Computed values

rMS-RPBEl gives orthorhombic TiTa2C2 (titanium tantalum carbide) [Immm] a volume of 12.8 Å³ per atom.